DFT results

bare Rh(111) surface, O atom (in CO; bonded to C; one of 2 alike) of reacted dicobalt hexacarbonyl tert-butylacetylene (split into C10H10Co2O4 (on Rh) and 2 × CO (on Rh)), adsorbate coverage of 1.01 per nm²; r²SCAN on r²SCAN+rVV10 geometries (remark: other products may be lower); ground-state Bader charge of O: -1.09 e; Bader charge of O with the core hole (hole charge included): -0.72 e; number of electrons gained by the adsorbate on core-hole formation from Bader analysis, which overestimates the charge transfer: 0.95
amorphous phase of In-Ga-Zn-O with 3:1:1 cation stoichiometry, O atom (bonded to 1 In, 1 Ga and 1 Zn; 2.44 Å from the defect) at an O vacancy (charge +2; the missing O was bonded to 2 In, 1 Ga and 1 Zn; nearest metals Zn at 2.1 Å, In at 2.4 Å, Ga at 2.5 Å, In at 2.7 Å and Zn at 3.3 Å); DFT-r2SCAN (remark: such values missed their lab check; a learned potential made the glass; includes a lasting rearrangement of the glass); electric quadrupole coupling constant C_Q of the O-17 nucleus: 4.69 MHz; quadrupolar asymmetry parameter η_Q: 0.30
pseudomorphic Ni on fcc Co(111); rev-vdW-DF2 (remark: the same calculation in r2SCAN+rVV10 missed its lab check on wetting); energy cost per film atom of growing monolayer 1 from strain-free bulk metal (negative when wetting is favoured): -0.12 eV; per-atom energy of added monolayer 2 with the unstrained bulk metal as zero: 0.02 eV; per-atom energy of added monolayer 3 with the unstrained bulk metal as zero: 0.01 eV; γ(1 ML/substrate) − γ(bare substrate), with μ_metal = E_bulk: -0.35 J/m^2; energy per atom for the first ML to go subsurface, under the outermost substrate layer: 0.16 eV
gaseous CoClBr2, name: dibromochlorocobalt; B2GP-PLYP-D3(BJ)//ωB97X-D3(BJ) (remark: not checked against measurements; not a one-electron transition, so may not be a spectrum's first strong band); vertical electron affinity: 4.13 eV; vertical detachment energy of the anion: 4.89 eV